formula	space group	theory	mean distance from Ag to its 8 nearest neighbours [Å]
AgAuPb8	No. 21	DFT-PBEsol	2.975